With LAK on r2SCAN geometries, we obtain for an H atom (neighbours Ga at 1.62 Å (which has 3 O), Zn at 1.79 Å (3 O); nearest O at 2.56 and 2.64 Å) at an O vacancy with one H 2.2 Å away (charge -1; as H on metal; the missing O was bonded to 2 Ga and 1 Zn; the metals nearest to the vacant site are Ga at 1.6 Å, Ga at 1.7 Å, Zn at 2.4 Å, Ga at 3.0 Å and Ga at 3.1 Å) in amorphous Ga-Zn oxide (Ga:Zn = 5:1) (remark: such values missed their lab check, which had only other elements; a learned potential made the glass; metals trap two of the electrons) a quadrupolar coupling C_Q(²H) of 0.086 MHz and an electric field gradient asymmetry parameter of 0.10.
With HSE06 on r2SCAN geometries, we obtain for 3C-SiC (F-43m) with V on 3.12% of the C sites (1.5×10²¹ cm⁻³) (periodic array of neutral dopants, at the undoped r2SCAN lattice, site symmetry 3m, no spin-orbit coupling) (remark: not checked against measurements; the valence band edge is ill-defined) a calculated mean energy of the lowest spin-majority V d level within the gap, measured from the valence-band maximum of 0.35 eV, a calculated bottom of the lowest majority-spin V d level in the gap (above the valence band edge) of 0.18 eV, a calculated upper edge of the lowest majority-spin V d gap state, relative to the VBM of 0.48 eV, a lowest majority-spin V-d gap level occupancy of 100 % and a share on V of the lowest majority-spin V d level in the gap of 46 %.
Calculations on a Ti atom (in C9H21O3Ti; bonded to 3 O, and to 2 O of the surface) of the adsorbed product of the step O-H* + Ti(OiPr)4 → O-Ti(OiPr)3* + iPrOH on hydroxylated wurtzite ZnO(0001), with 5.6 bridging OH per nm² (coverage 0.92 per nm²) with PBEsol ΔSCF on r2SCAN+rVV10 geometries (remark: its lab check passed, but had no case like this; the slab has an unscreened polarization field; the slab's own field lowers the top's lines by roughly 0.2 eV against the substrate's; its calibration, in a metal, may not carry over; the product may have lower forms; less sure for a transition metal in a compound) yield a binding energy E$_b$ of the titanium 2p3/2 level with respect to the vacuum level of the surface without adsorbates (calibrated to one measured line) of 459.23 eV.
Calculations on Sb on Si's site near the interface of pseudomorphic Si0.75Ge0.25 on Si(001) (2.1 Å into the Si0.75Ge0.25 from interface 1, at a site bonded to 4 Si, Fermi level at the VBM of Si0.75Ge0.25, against rhombohedral Sb and Si) with r2SCAN (remark: one site in one model; not checked against measurements) yield a ΔH$_f$ (q = +1) of 0.60 eV.
With LAK on r2SCAN geometries, we obtain for an In atom (bonded to 5 O; 3.66 Å from the defect) at an O vacancy holding one H (charge +1; as H on metal; the missing O was bonded to 3 In and 1 Zn; nearest metals In at 2.3 Å, In at 2.4 Å, In at 2.4 Å, Zn at 2.7 Å and In at 2.9 Å) in In-Zn-O in the amorphous phase (In:Zn at. ratio 2:1) (remark: such values missed their lab check, which had only other elements; a learned potential made the glass; the structure isn't a minimum in HSE06; includes a lasting rearrangement of the glass; the sign means little, as η is near 1) a ¹¹⁵In nuclear quadrupole coupling constant (C_Q) of 96 MHz.
With HSE06, we obtain for a Zn–Y defect pair (Zn$_{\mathrm{Al}}$–Y$_{\mathrm{Al}}$) in wurtzite AlN (global-minimum configuration found for each charge state) (remark: not checked against measurements) a ΔE$_{form}$ at ε$_{vol}$ = -1.5% (hydrostatic), q = +1, E$_F$ at VBM of 322 meV, a ΔE$_{form}$ at ε$_{vol}$ = +1.5% (hydrostatic), q = +1, E$_F$ at VBM of -318 meV, a formation enthalpy change of the defect in charge state +1 with -2% equibiaxial strain in the (001) plane, Fermi energy at the valence-band edge of 585 meV, a change in defect formation energy at -1% strain under uniaxial stress along [100] for charge state +1, most favorable orientation, Fermi level at the VBM of 60 meV and a change in defect formation energy at +1% strain under uniaxial stress along [100] for charge state +1, most favorable orientation, Fermi level at the VBM of -138 meV.
Calculations on a C atom (bonded to H, N and C, and to Zr of the surface) of intact adsorbed pyrrole on hydroxyl-covered monoclinic ZrO$_2$(-111) with a bridging OH density of 4.5 × 10¹⁴ cm⁻² (θ = 0.75 nm⁻²) with r2SCAN ΔSCF on r2SCAN+rVV10 geometries (remark: not checked against measurements) yield a core-level C 1s binding-energy shift (relative to C bonded to H, N and C in gaseous pyrrole) of -1.00 eV, an initial-state part of the C 1s shift (relative to C bonded to H, N and C in gaseous pyrrole) of 0.29 eV and a final-state (screening) part of the C 1s shift (relative to C bonded to H, N and C in gaseous pyrrole) of -1.29 eV.
With HSE06, we obtain for Ca substituting for Ga (Ca$_{\mathrm{Ga}}$) in monoclinic Ga$_2$O$_3$ (charge 0, spin 1/2, on the Ga site with 6 O at a mean 2.00 Å, about C1 symmetry, nucleus: Ga with 4 O at 1.81 to 1.91 Å, 1.91 Å from the atom with the most spin) (remark: the isotropic part lacks core polarization) a gallium-69 hyperfine parameter along the principal axis of weakest coupling of -69.9 MHz, a ⁶⁹Ga principal hyperfine coupling constant (second largest in magnitude) of -74.6 MHz and a ⁶⁹Ga A-tensor eigenvalue of largest magnitude of -76.8 MHz.